Relaxed structures from a DFT study of a Si dangling bond (backed by two O and one Si) near the interface of SiO2 on Si0.75Ge0.25(110) strained to Si

They can include metastable forms and reference structures, such as a clean host or a free molecule. Learned potentials proposed many of the starting structures, and made any amorphous part.

A reaction's end (Ge24H7O73SSi128, net moment 1 μB), relaxed in r2SCAN:
233
Lattice="10.8886 0 0 0 11.5491 0 -0.1192 0.8476 31.2664" pbc="T T T"
Si 1.487 4.083 0.549
Si 1.485 0.315 0.609
Si 7.928 2.152 0.627
Si 7.954 6.073 0.621
Si 1.446 7.89 0.623
Si 2.84 6.02 0.684
Si 2.715 9.872 0.681
Si 2.889 2.199 0.766
Si 6.679 4.126 0.828
Si 6.695 8.031 0.812
Si 8.062 9.934 0.803
Si 6.619 0.213 0.851
Si 9.491 2.197 2.446
Si 9.489 6.027 2.45
Si 0 0.299 2.495
Si 0.007 4.118 2.453
Ge 0.014 7.949 2.553
Si 9.534 9.92 2.612
Si 4.019 6.051 2.709
Si 3.981 9.904 2.672
Si 5.339 0.248 2.777
Si 4.04 2.183 2.777
Ge 5.394 4.125 2.797
Ge 5.391 7.997 2.773
Si 1.24 0.273 4.526
Si 8.159 2.197 4.452
Si 1.285 4.164 4.478
Si 8.2 6.05 4.478
Si 6.785 0.292 4.604
Ge 2.612 2.204 4.633
Si 6.856 4.134 4.64
Si 2.668 6.051 4.6
Si 1.3 7.948 4.592
Ge 2.647 9.905 4.619
Ge 8.185 9.907 4.591
Si 6.823 7.951 4.651
Si 9.502 6.098 6.447
Si 5.464 0.267 6.547
Si 10.857 0.254 6.492
Ge 9.473 2.179 6.461
Ge -0.016 4.161 6.48
Si 5.478 4.154 6.54
Si 4.088 6.052 6.494
Si -0.019 7.989 6.532
Si 4.089 9.908 6.544
Ge 4.083 2.218 6.571
Si 5.44 7.981 6.554
Si 9.519 9.899 6.562
Ge 1.357 0.282 8.45
Ge 8.137 6.077 8.406
Si 6.805 0.28 8.472
Si 2.714 2.236 8.51
Si 8.14 2.204 8.451
Si 1.347 4.122 8.46
Si 6.79 4.116 8.473
Ge 2.73 6.065 8.463
Si 1.352 8.011 8.455
Si 6.763 8.021 8.505
Si 2.751 9.89 8.484
Si 8.159 9.912 8.477
Si -0.014 0.29 10.418
Ge 5.426 0.287 10.427
Si 4.033 2.223 10.438
Si 9.509 2.208 10.375
Si 0.008 4.108 10.391
Ge 5.438 4.144 10.439
Si 4.101 6.105 10.413
Ge 9.564 6.085 10.378
Si 0.04 8.04 10.411
Si 9.533 9.918 10.386
Si 5.449 8.008 10.462
Si 4.057 9.884 10.451
Si 8.158 2.219 12.305
Si 1.354 4.132 12.323
Ge 2.714 6.091 12.342
Si 1.376 11.829 12.333
Si 2.708 2.213 12.366
Si 6.807 4.123 12.392
Ge 8.159 6.082 12.364
Si 1.344 8.044 12.382
Si 6.764 8.017 12.421
Si 2.743 9.925 12.407
Ge 8.182 9.922 12.352
Si 6.801 11.859 12.381
Ge 9.573 2.256 14.218
Si 4.096 2.201 14.265
Si 5.46 4.103 14.316
Si 0.044 4.194 14.262
Ge 4.123 6.097 14.336
Si 9.562 6.099 14.279
Si 0.014 8.009 14.326
Si 9.524 9.889 14.321
Ge 0.047 11.807 14.317
Si 5.459 11.857 14.311
Si 5.459 8.059 14.396
Si 4.067 9.948 14.387
Si 1.483 4.13 16.121
Si 2.799 2.205 16.202
Ge 8.285 2.244 16.246
Si 6.791 4.124 16.244
Ge 8.121 6.094 16.174
Si 8.126 9.937 16.197
Si 6.854 11.889 16.21
Si 2.74 6.075 16.275
Si 1.395 11.878 16.295
Ge 1.303 8.012 16.361
Si 6.73 8.054 16.396
Si 2.744 9.952 16.381
Si 9.547 5.868 18.032
Si 4.132 2.233 18.135
Si 0.241 4.168 18.053
Si 9.405 10.089 18.122
Si 5.544 11.915 18.138
Si 9.72 2.315 18.19
Si 5.477 4.141 18.201
Si 4.068 6.029 18.207
Si 0.053 11.826 18.239
Si 4.137 10.094 18.323
Si 5.315 7.995 18.383
Si 10.489 7.999 18.36
H 9.035 7.874 18.99
H 3.233 2.193 19.327
O 8.619 5.42 19.317
O 8.671 2.694 19.407
O 8.404 10.322 19.401
O 1.097 4.334 19.463
O 6.403 4.049 19.572
O 3.162 5.973 19.584
O 0.958 11.504 19.576
O 6.358 11.91 19.575
O 3.454 10.695 19.723
O 6.085 7.693 19.83
Si 7.977 4.067 19.933
Si 1.94 5.337 20.42
Si 7.367 10.982 20.433
Si 0.55 8.037 20.479
Si 2.022 10.687 20.487
O 1.778 9.088 20.602
O 1.03 6.559 20.967
O 6.624 9.791 21.246
Si 6.094 8.266 21.34
O 8.252 4.119 21.498
O 8.061 11.937 21.532
O 2.47 4.503 21.684
S 9.939 8.89 21.686
O 1.946 11.38 21.944
O 4.614 8.303 22.019
O 6.957 7.309 22.34
O 3.045 2.07 22.564
O 4.908 3.962 22.581
Si 3.316 3.658 22.738
H 10.749 9.106 22.743
Si 7.655 0.832 23.031
O 6.556 2.004 23.013
Si 8.69 4.594 22.961
Si 2.04 0.936 23.13
O 9.128 6.155 23.05
O 9.933 3.704 23.464
Si 8.068 7.296 23.535
O 0.649 1.639 23.581
Si 6.044 3.405 23.608
Si 4.381 8.364 23.621
O 8.973 1.269 23.831
O 7.33 4.357 23.828
O 6.955 11.166 23.799
O 8.322 8.875 23.883
O 3.094 9.254 23.983
Si 10.182 2.27 24.177
O 4.078 6.872 24.207
O 2.89 4.014 24.27
O 5.702 8.983 24.336
Si 7.114 9.753 24.522
O 2.614 11.748 24.459
O 0.706 10.053 24.86
Si 2.311 10.247 24.995
O 5.306 3.263 25.053
O 7.754 6.782 25.07
H 0.231 9.349 25.307
Si 3.859 3.788 25.56
Si 3.573 6.696 25.742
O 10.147 2.515 25.789
O 1.968 6.948 25.854
O 10.248 7.13 26.096
O 7.457 10.028 26.074
O 9.062 4.85 26.339
O 3.963 5.229 26.3
Si 8.772 6.439 26.28
O 3.238 2.674 26.531
O 2.806 9.998 26.523
H 6.451 0.776 26.615
O 4.329 7.842 26.586
Si 0.757 7.014 26.918
Si 9.46 3.408 26.954
Si 6.63 10.963 27.116
Si 3.993 9.24 27.328
O 5.209 10.271 27.357
O 8.12 2.768 27.614
O 8.128 7.021 27.638
O 1.357 1.302 27.791
O 0.838 5.756 27.901
O 0.919 8.315 27.855
Si 2.628 2.277 27.958
O 10.461 3.563 28.221
O 7.416 10.973 28.53
O 9.839 12.051 28.544
O 2.156 3.629 28.723
O 9.616 9.455 28.711
Si 0.768 4.453 28.833
O 3.716 1.48 28.857
O 7.366 4.931 28.911
O 3.748 8.787 28.87
Si 7.442 3.332 28.977
Si 7.405 6.531 28.988
Si 0.293 9.184 29.048
Si 0.513 12.127 28.958
O 5.918 2.819 29.063
O 5.895 7.123 29.07
O 1.067 10.609 29.116
Si 8.896 10.854 29.112
Si 4.787 2.062 29.919
Si 4.733 7.944 29.853
O 8.297 2.895 30.298
O 8.3 6.967 30.28
O 0.647 1.333 30.387
O 0.524 4.857 30.38
O 0.441 8.504 30.505
O 3.795 6.918 30.686
O 8.883 10.934 30.722
O 5.497 0.904 30.793
O 5.487 8.985 30.836
H 3.54 10.742 30.808
O 3.991 3.064 30.909
H 5.593 5.014 30.972

A reaction's end (Ge24H7O73SSi128, net moment 1 μB), relaxed in r2SCAN:
233
Lattice="10.8886 0 0 0 11.5491 0 -0.1192 0.8476 31.2664" pbc="T T T"
Si 1.486 0.314 0.63
Si 1.479 4.083 0.574
Si 1.449 7.888 0.618
Si 7.921 2.151 0.655
Si 2.837 6.016 0.703
Si 7.947 6.07 0.662
Si 2.716 9.871 0.693
Si 2.882 2.201 0.793
Si 6.692 8.032 0.837
Si 8.055 9.938 0.819
Si 6.609 0.214 0.865
Si 6.672 4.123 0.854
Si -0.004 0.296 2.509
Si 9.488 2.194 2.465
Si 0.001 4.115 2.472
Si 9.488 6.025 2.475
Ge 0.01 7.95 2.548
Si 9.529 9.919 2.624
Si 4.016 6.05 2.725
Si 3.977 9.901 2.685
Si 5.334 0.244 2.792
Si 4.036 2.179 2.799
Ge 5.387 4.122 2.82
Ge 5.386 7.997 2.793
Si 1.238 0.268 4.54
Si 8.158 2.192 4.47
Si 1.284 4.162 4.495
Si 8.198 6.048 4.502
Si 6.785 0.288 4.617
Si 2.664 6.05 4.614
Si 1.294 7.944 4.592
Ge 2.642 9.899 4.629
Ge 8.184 9.902 4.608
Ge 2.607 2.2 4.655
Si 6.857 4.131 4.658
Si 6.821 7.948 4.669
Si 10.858 0.25 6.508
Ge 9.477 2.177 6.478
Ge -0.014 4.161 6.497
Si 4.09 6.05 6.504
Si 9.502 6.096 6.466
Si -0.018 7.983 6.535
Si 5.465 0.263 6.559
Ge 4.087 2.216 6.589
Si 5.479 4.153 6.556
Si 5.44 7.978 6.57
Si 4.089 9.905 6.554
Si 9.523 9.895 6.579
Ge 8.139 6.078 8.426
Ge 1.362 0.281 8.463
Si 6.811 0.278 8.479
Si 2.717 2.235 8.529
Si 8.143 2.203 8.466
Si 1.352 4.122 8.471
Si 6.794 4.116 8.484
Ge 2.734 6.065 8.474
Si 1.356 8.013 8.455
Si 6.766 8.024 8.518
Si 2.757 9.89 8.493
Si 8.165 9.912 8.496
Si -0.003 0.291 10.433
Ge 5.435 0.286 10.431
Si 9.522 2.208 10.385
Si 0.016 4.106 10.4
Ge 5.443 4.144 10.449
Si 4.113 6.111 10.424
Ge 9.577 6.088 10.396
Si 0.05 8.045 10.413
Si 4.066 9.885 10.448
Si 9.545 9.922 10.401
Si 4.042 2.221 10.453
Si 5.46 8.012 10.476
Si 8.172 2.22 12.313
Si 1.367 4.135 12.327
Ge 2.724 6.095 12.347
Si 1.393 11.83 12.345
Si 2.722 2.216 12.387
Si 6.821 4.124 12.396
Ge 8.17 6.085 12.384
Si 1.355 8.049 12.368
Si 6.776 8.022 12.432
Si 2.758 9.923 12.405
Ge 8.194 9.929 12.374
Si 6.812 11.869 12.382
Ge 9.594 2.263 14.224
Si 4.111 2.211 14.295
Si 5.481 4.113 14.322
Si 0.066 4.2 14.268
Ge 4.152 6.105 14.325
Si 9.587 6.105 14.292
Si 0.021 8.021 14.297
Si 9.541 9.903 14.349
Ge 0.071 11.816 14.338
Si 5.472 11.865 14.31
Si 5.473 8.074 14.403
Si 4.081 9.963 14.389
Si 1.51 4.139 16.122
Ge 8.297 2.25 16.249
Si 6.825 4.139 16.24
Ge 8.156 6.109 16.203
Si 8.138 9.942 16.234
Si 6.867 11.89 16.197
Si 2.835 2.214 16.255
Si 2.774 6.074 16.259
Ge 1.38 8.033 16.292
Si 1.401 11.898 16.329
Si 6.746 8.063 16.406
Si 2.774 9.988 16.383
Si 0.252 4.206 18.037
Si 9.598 5.962 18.062
Si 9.449 10.027 18.147
Si 5.586 11.887 18.13
Si 4.204 2.24 18.181
Si 9.728 2.361 18.186
Si 5.523 4.173 18.193
Si 4.093 6.036 18.18
Si 10.712 8.029 18.155
Si 4.137 10.102 18.325
Si 0.029 11.842 18.262
Si 5.323 8.008 18.369
H 3.322 2.204 19.388
O 8.702 2.812 19.407
O 8.711 5.572 19.414
O 1.126 4.318 19.458
O 8.541 10.093 19.548
O 6.505 11.79 19.51
O 6.461 4.192 19.565
O 3.213 5.961 19.586
O 0.923 11.524 19.625
O 3.442 10.695 19.742
O 6.06 7.693 19.848
Si 8.029 4.188 19.937
Si 0.738 8.009 20.251
Si 1.986 5.31 20.391
Si 7.442 10.881 20.443
Si 2.03 10.759 20.517
O 1.723 9.171 20.755
O 1.075 6.571 20.907
O 6.669 9.738 21.306
H 9.1 7.821 21.398
Si 6.038 8.246 21.357
O 8.278 4.182 21.514
O 8.12 11.878 21.526
S 10.002 8.796 21.622
O 2.482 4.526 21.698
O 4.561 8.342 22.028
O 1.955 11.444 21.976
O 6.863 7.246 22.374
O 3.086 2.1 22.589
O 4.936 3.984 22.576
Si 3.344 3.69 22.747
H 10.533 8.19 22.706
Si 7.697 0.839 23
O 6.588 2.006 22.966
Si 8.695 4.613 22.987
O 9.064 6.203 23.109
Si 2.069 0.988 23.168
O 9.96 3.763 23.494
O 0.685 1.703 23.619
Si 6.058 3.39 23.596
Si 7.908 7.237 23.631
Si 4.349 8.399 23.635
O 9.012 1.313 23.781
O 7.34 4.347 23.847
O 8.278 8.815 23.832
O 7.011 11.181 23.795
O 3.08 9.301 24.009
Si 10.201 2.315 24.192
O 4.056 6.903 24.205
O 2.915 4.05 24.274
O 5.695 9.01 24.322
Si 7.121 9.759 24.503
O 2.639 11.79 24.491
O 0.725 10.027 24.916
O 5.312 3.229 25.033
Si 2.323 10.295 25.041
O 7.647 6.765 25.162
Si 3.881 3.792 25.561
Si 3.556 6.694 25.743
H 0.229 9.761 25.693
O 10.123 2.523 25.802
O 1.946 6.897 25.848
O 10.209 7.101 26.078
O 7.488 10.008 26.051
O 4.01 5.238 26.287
Si 8.739 6.426 26.33
O 9.012 4.837 26.352
O 3.244 2.688 26.529
H 6.465 0.745 26.577
O 4.29 7.854 26.581
O 2.83 10.053 26.561
Si 0.725 7.023 26.899
Si 9.439 3.407 26.98
Si 6.659 10.944 27.103
Si 3.999 9.248 27.35
O 5.251 10.233 27.352
O 8.111 2.754 27.643
O 8.143 7.034 27.691
O 1.352 1.331 27.791
O 0.896 8.364 27.779
O 0.79 5.808 27.937
Si 2.625 2.306 27.961
O 10.455 3.586 28.227
O 7.44 10.98 28.512
O 9.85 12.062 28.555
O 2.15 3.674 28.695
O 9.629 9.471 28.714
Si 0.756 4.483 28.846
O 3.705 1.505 28.862
O 7.373 4.931 28.916
O 3.752 8.791 28.885
Si 7.433 3.332 29.005
Si 7.401 6.528 29.03
Si 0.31 9.197 29.03
Si 0.526 12.142 28.967
O 5.905 2.835 29.076
O 5.889 7.118 29.082
O 1.082 10.622 29.091
Si 8.908 10.866 29.127
Si 4.774 2.076 29.936
Si 4.731 7.939 29.876
O 8.289 2.894 30.319
O 8.294 6.963 30.317
O 0.664 1.339 30.394
O 0.521 4.856 30.397
O 0.488 8.491 30.466
O 3.786 6.913 30.693
O 8.874 10.94 30.731
O 5.489 0.915 30.799
H 3.535 10.75 30.813
O 3.972 3.076 30.92
O 5.489 8.98 30.85
H 5.598 5.016 30.987

A reaction's end (Ge24H7O73SSi128, net moment 1 μB), relaxed in r2SCAN:
233
Lattice="10.8886 0 0 0 11.5491 0 -0.1192 0.8476 31.2664" pbc="T T T"
Si 1.499 0.319 0.623
Si 7.935 2.151 0.65
Si 1.489 4.087 0.559
Si 7.959 6.077 0.648
Si 1.458 7.895 0.628
Si 2.844 6.02 0.703
Si 2.727 9.876 0.696
Si 2.894 2.206 0.784
Si 6.688 4.127 0.847
Si 6.7 8.035 0.827
Si 8.069 9.938 0.81
Si 6.623 0.215 0.865
Si 0.008 0.299 2.507
Si 9.499 2.197 2.464
Si 0.012 4.119 2.465
Si 9.498 6.03 2.469
Ge 0.023 7.953 2.56
Si 9.54 9.922 2.622
Si 4.026 6.054 2.725
Si 3.989 9.906 2.688
Si 5.345 0.25 2.792
Si 4.048 2.186 2.793
Ge 5.401 4.128 2.814
Ge 5.397 8 2.789
Si 1.247 0.274 4.54
Si 8.166 2.198 4.467
Si 1.293 4.166 4.49
Si 8.208 6.052 4.496
Si 6.793 0.293 4.618
Ge 2.618 2.205 4.648
Si 2.674 6.054 4.614
Si 1.307 7.95 4.602
Ge 2.653 9.906 4.634
Ge 8.193 9.909 4.603
Si 6.865 4.136 4.655
Si 6.831 7.953 4.665
Si -0.023 0.256 6.506
Ge 9.481 2.18 6.475
Ge -0.008 4.162 6.492
Si 4.096 6.053 6.506
Si 9.51 6.099 6.463
Si -0.012 7.991 6.543
Si 5.471 0.268 6.559
Ge 4.091 2.219 6.586
Si 5.485 4.155 6.553
Si 5.448 7.982 6.568
Si 4.096 9.909 6.557
Si 9.527 9.9 6.574
Ge 8.145 6.078 8.422
Ge 1.366 0.283 8.464
Si 6.813 0.282 8.484
Si 2.722 2.237 8.526
Si 8.149 2.204 8.464
Si 1.355 4.123 8.47
Si 6.799 4.117 8.485
Ge 2.738 6.066 8.473
Si 1.36 8.011 8.464
Si 6.772 8.022 8.518
Si 2.759 9.89 8.496
Si 8.167 9.914 8.49
Si -0.004 0.291 10.433
Ge 5.434 0.289 10.439
Si 9.518 2.208 10.387
Si 0.016 4.108 10.4
Si 4.11 6.106 10.421
Ge 9.571 6.084 10.395
Si 0.047 8.04 10.418
Si 9.543 9.921 10.399
Si 4.041 2.224 10.454
Ge 5.447 4.144 10.45
Si 5.459 8.009 10.474
Si 4.066 9.885 10.461
Si 8.168 2.218 12.317
Si 1.361 4.131 12.331
Ge 2.721 6.09 12.345
Si 2.717 2.214 12.386
Si 6.817 4.121 12.402
Ge 8.167 6.082 12.383
Si 1.354 8.045 12.383
Si 6.776 8.019 12.432
Si 2.751 9.927 12.414
Ge 8.193 9.925 12.366
Si 1.386 11.83 12.35
Si 6.809 11.861 12.392
Ge 9.579 2.252 14.233
Si 4.101 2.203 14.292
Si 5.471 4.104 14.324
Si 0.051 4.192 14.268
Ge 4.14 6.096 14.331
Si 9.57 6.101 14.302
Si 0.02 8.011 14.321
Si 9.534 9.891 14.336
Ge 0.061 11.809 14.339
Si 5.468 11.859 14.323
Si 5.469 8.061 14.402
Si 4.078 9.952 14.39
Si 1.491 4.136 16.122
Si 2.811 2.208 16.239
Si 6.812 4.125 16.245
Ge 8.141 6.095 16.213
Si 8.135 9.929 16.215
Si 6.857 11.878 16.224
Ge 8.285 2.236 16.259
Si 2.76 6.072 16.261
Ge 1.343 8.015 16.331
Si 1.395 11.881 16.333
Si 6.735 8.051 16.404
Si 2.759 9.961 16.38
Si 0.236 4.202 18.044
Si 9.579 5.964 18.081
Si 9.426 10.019 18.138
Si 4.165 2.238 18.167
Si 9.719 2.345 18.196
Si 5.508 4.154 18.197
Si 4.089 6.024 18.186
Si 10.705 8.022 18.219
Si 5.551 11.897 18.156
Si 4.125 10.085 18.338
Si 0.021 11.823 18.27
Si 5.32 7.993 18.396
H 3.274 2.201 19.366
O 8.691 2.782 19.413
O 1.135 4.291 19.439
O 8.673 5.53 19.394
O 8.427 10.213 19.435
O 6.44 4.141 19.564
O 3.197 5.945 19.571
O 0.901 11.511 19.634
O 6.401 11.862 19.575
O 3.395 10.654 19.728
O 6.069 7.675 19.851
Si 8.008 4.156 19.953
Si 1.98 5.289 20.393
Si 0.622 7.983 20.385
Si 7.384 10.918 20.44
Si 1.993 10.719 20.536
O 1.665 9.149 20.758
O 1.057 6.516 20.913
O 6.626 9.756 21.275
Si 6.067 8.237 21.368
O 8.251 4.159 21.523
S 9.794 8.456 21.54
H 10.008 9.781 21.524
O 8.113 11.866 21.531
O 2.5 4.481 21.672
O 4.58 8.317 22.024
O 1.956 11.431 21.979
O 6.89 7.261 22.389
O 3.099 2.077 22.598
O 4.945 3.972 22.579
Si 3.354 3.667 22.747
Si 7.693 0.828 23.014
O 6.602 2.008 22.962
Si 8.694 4.597 22.995
O 9.095 6.164 23.104
Si 2.084 0.965 23.186
H 0.048 8.365 23.291
O 9.955 3.719 23.471
O 0.696 1.678 23.628
Si 6.067 3.385 23.604
Si 8.006 7.282 23.587
Si 4.356 8.387 23.631
O 9.022 1.273 23.79
O 8.281 8.873 23.84
O 6.976 11.191 23.807
O 7.348 4.332 23.869
O 3.071 9.272 23.999
Si 10.206 2.286 24.191
O 4.081 6.891 24.214
O 2.918 4.042 24.269
O 5.678 9.025 24.33
H 0.378 9.349 24.423
Si 7.105 9.768 24.518
O 2.671 11.777 24.504
O 5.311 3.218 25.036
O 0.729 10.054 25.011
Si 2.326 10.274 25.036
O 7.718 6.801 25.125
Si 3.884 3.791 25.559
O 10.13 2.522 25.799
Si 3.583 6.698 25.751
O 1.979 6.929 25.86
O 10.241 7.11 26.11
O 7.457 10.024 26.069
O 4.014 5.232 26.291
Si 8.768 6.444 26.312
O 9.027 4.848 26.352
O 3.246 2.692 26.534
H 6.424 0.754 26.616
O 4.332 7.844 26.599
O 2.867 10.047 26.552
Si 0.758 7.038 26.912
Si 9.454 3.416 26.97
Si 6.646 10.951 27.13
Si 4.01 9.237 27.359
O 5.258 10.225 27.436
O 8.126 2.762 27.642
O 8.139 7.03 27.675
O 1.372 1.319 27.796
O 0.838 5.782 27.911
O 0.948 8.324 27.861
Si 2.639 2.298 27.963
O 10.468 3.582 28.224
O 7.453 10.999 28.528
O 9.865 12.067 28.564
O 2.164 3.651 28.723
O 9.64 9.467 28.727
Si 0.774 4.477 28.833
O 3.726 1.502 28.864
O 7.394 4.932 28.943
O 3.743 8.766 28.894
Si 7.457 3.333 29.004
Si 7.417 6.532 29.019
Si 0.319 9.195 29.046
Si 0.54 12.136 28.967
O 5.928 2.835 29.09
O 5.902 7.111 29.098
O 1.094 10.62 29.125
Si 8.925 10.867 29.123
Si 4.792 2.074 29.934
Si 4.737 7.934 29.875
O 8.31 2.89 30.323
O 8.31 6.974 30.311
O 0.677 1.343 30.396
O 0.532 4.864 30.388
O 0.463 8.515 30.508
O 3.808 6.906 30.714
O 8.893 10.944 30.734
O 5.499 0.913 30.808
H 3.556 10.748 30.826
O 3.994 3.073 30.927
O 5.49 8.982 30.854
H 5.604 5.015 30.991

A reaction's end (Ge24H7O73SSi128, net moment 1 μB), relaxed in r2SCAN:
233
Lattice="10.8886 0 0 0 11.5491 0 -0.1192 0.8476 31.2664" pbc="T T T"
Si 1.486 0.313 0.627
Si 1.479 4.082 0.571
Si 1.449 7.886 0.616
Si 7.921 2.149 0.652
Si 2.837 6.015 0.699
Si 7.946 6.069 0.66
Si 2.716 9.87 0.69
Si 2.882 2.2 0.79
Si 6.692 8.03 0.834
Si 8.055 9.936 0.816
Si 6.609 0.212 0.862
Si 6.671 4.122 0.852
Si -0.003 0.295 2.506
Si 9.488 2.192 2.462
Si 0.001 4.114 2.47
Si 9.488 6.023 2.473
Ge 0.01 7.948 2.545
Si 9.529 9.918 2.621
Si 4.016 6.049 2.721
Si 3.977 9.9 2.681
Si 5.334 0.243 2.79
Si 4.036 2.178 2.796
Ge 5.387 4.12 2.817
Ge 5.386 7.995 2.79
Si 1.238 0.267 4.537
Si 8.158 2.191 4.467
Si 1.284 4.161 4.492
Si 8.198 6.046 4.5
Si 6.785 0.287 4.614
Si 2.664 6.048 4.612
Si 1.294 7.942 4.589
Ge 2.642 9.898 4.626
Ge 8.184 9.901 4.605
Ge 2.607 2.198 4.652
Si 6.857 4.129 4.655
Si 6.821 7.947 4.666
Si 10.858 0.248 6.505
Ge 9.478 2.176 6.475
Ge -0.014 4.16 6.495
Si 4.09 6.049 6.501
Si 9.502 6.094 6.463
Si -0.018 7.982 6.532
Si 5.465 0.261 6.557
Ge 4.087 2.215 6.587
Si 5.479 4.152 6.553
Si 5.44 7.977 6.567
Si 4.089 9.904 6.551
Si 9.523 9.893 6.576
Ge 8.139 6.076 8.424
Ge 1.362 0.279 8.46
Si 6.811 0.276 8.476
Si 2.717 2.233 8.527
Si 8.144 2.202 8.464
Si 1.353 4.121 8.469
Si 6.794 4.115 8.482
Ge 2.735 6.063 8.471
Si 1.356 8.011 8.452
Si 6.767 8.023 8.515
Si 2.757 9.888 8.49
Si 8.166 9.91 8.493
Si -0.003 0.29 10.43
Ge 5.435 0.285 10.428
Si 9.522 2.206 10.382
Si 0.016 4.104 10.398
Ge 5.443 4.142 10.447
Si 4.113 6.109 10.421
Ge 9.577 6.086 10.393
Si 0.05 8.043 10.41
Si 4.066 9.883 10.445
Si 9.545 9.921 10.398
Si 4.042 2.219 10.451
Si 5.46 8.01 10.473
Si 8.171 2.218 12.311
Si 1.367 4.133 12.325
Ge 2.724 6.093 12.345
Si 1.393 11.828 12.342
Si 2.721 2.214 12.385
Si 6.82 4.122 12.394
Ge 8.17 6.083 12.382
Si 1.355 8.047 12.365
Si 6.776 8.019 12.429
Si 2.758 9.921 12.401
Ge 8.194 9.926 12.371
Si 6.812 11.866 12.379
Ge 9.594 2.26 14.222
Si 4.11 2.209 14.293
Si 5.48 4.111 14.319
Si 0.066 4.198 14.266
Ge 4.151 6.103 14.322
Si 9.587 6.102 14.289
Si 0.02 8.019 14.294
Si 9.541 9.901 14.346
Ge 0.071 11.813 14.335
Si 5.471 11.862 14.307
Si 5.473 8.071 14.4
Si 4.08 9.961 14.386
Si 1.509 4.137 16.119
Ge 8.296 2.248 16.246
Si 6.824 4.137 16.238
Ge 8.156 6.107 16.2
Si 8.138 9.94 16.231
Si 6.866 11.888 16.195
Si 2.834 2.212 16.253
Si 2.773 6.071 16.257
Ge 1.379 8.03 16.288
Si 1.4 11.895 16.325
Si 6.745 8.061 16.403
Si 2.774 9.986 16.379
Si 0.251 4.203 18.034
Si 9.598 5.959 18.059
Si 9.449 10.025 18.144
Si 5.585 11.885 18.127
Si 4.203 2.239 18.178
Si 9.727 2.359 18.183
Si 5.523 4.171 18.19
Si 4.093 6.034 18.178
Si 10.712 8.028 18.15
Si 4.136 10.098 18.321
Si 0.029 11.84 18.259
Si 5.323 8.005 18.367
H 3.321 2.203 19.385
O 8.701 2.81 19.404
O 8.71 5.571 19.41
O 1.126 4.316 19.455
O 8.541 10.091 19.546
O 6.505 11.787 19.507
O 6.46 4.19 19.563
O 3.214 5.958 19.585
O 0.924 11.523 19.621
O 3.442 10.691 19.739
O 6.061 7.691 19.846
Si 8.029 4.187 19.934
Si 0.737 8.006 20.247
Si 1.986 5.308 20.389
Si 7.442 10.879 20.44
Si 2.029 10.758 20.514
O 1.72 9.17 20.751
O 1.075 6.569 20.903
O 6.668 9.736 21.304
H 9.104 7.813 21.399
Si 6.038 8.244 21.354
O 8.278 4.18 21.511
O 8.12 11.876 21.522
S 10.002 8.793 21.619
O 2.479 4.523 21.696
O 4.561 8.339 22.025
O 1.956 11.443 21.973
O 6.863 7.245 22.371
O 3.087 2.098 22.587
O 4.936 3.984 22.574
Si 3.344 3.688 22.745
H 10.538 8.195 22.706
Si 7.696 0.838 22.997
O 6.588 2.005 22.963
Si 8.695 4.612 22.984
O 9.064 6.202 23.107
Si 2.069 0.986 23.166
O 9.96 3.762 23.491
O 0.685 1.701 23.616
Si 6.058 3.389 23.593
Si 7.909 7.236 23.628
Si 4.349 8.398 23.632
O 9.012 1.312 23.778
O 7.34 4.346 23.844
O 8.278 8.815 23.83
O 7.01 11.18 23.792
O 3.078 9.299 24.005
Si 10.201 2.313 24.189
O 4.056 6.902 24.203
O 2.915 4.049 24.272
O 5.694 9.01 24.318
Si 7.12 9.758 24.5
O 2.639 11.788 24.488
O 0.724 10.028 24.912
O 5.312 3.228 25.03
Si 2.322 10.293 25.037
O 7.648 6.764 25.159
Si 3.882 3.791 25.559
Si 3.557 6.692 25.741
H 0.228 9.755 25.686
O 10.123 2.521 25.799
O 1.947 6.895 25.847
O 7.487 10.007 26.048
O 10.21 7.099 26.076
O 9.012 4.836 26.349
O 4.011 5.237 26.284
Si 8.74 6.425 26.328
O 3.244 2.687 26.527
H 6.468 0.746 26.574
O 4.292 7.854 26.578
O 2.827 10.05 26.557
Si 0.725 7.021 26.898
Si 9.439 3.405 26.977
Si 6.659 10.943 27.1
Si 3.999 9.247 27.347
O 5.248 10.237 27.345
O 8.11 2.753 27.64
O 8.144 7.032 27.689
O 1.352 1.329 27.788
O 0.896 8.362 27.778
O 0.79 5.806 27.936
Si 2.625 2.304 27.958
O 10.454 3.584 28.224
O 7.439 10.976 28.509
O 9.85 12.06 28.551
O 2.15 3.672 28.692
O 9.629 9.468 28.712
Si 0.755 4.48 28.843
O 3.705 1.503 28.859
O 7.372 4.93 28.914
O 3.754 8.792 28.881
Si 7.433 3.33 29.002
Si 7.401 6.527 29.028
Si 0.31 9.195 29.028
Si 0.526 12.141 28.964
O 5.904 2.833 29.073
O 5.889 7.117 29.079
O 1.082 10.62 29.089
Si 8.907 10.864 29.123
Si 4.774 2.075 29.933
Si 4.731 7.939 29.872
O 8.289 2.892 30.316
O 8.294 6.961 30.315
O 0.664 1.337 30.391
O 0.521 4.853 30.395
O 0.487 8.49 30.464
O 3.785 6.913 30.689
O 8.874 10.939 30.728
O 5.489 0.913 30.796
O 5.489 8.979 30.848
H 3.535 10.748 30.81
O 3.972 3.074 30.917
H 5.598 5.015 30.984
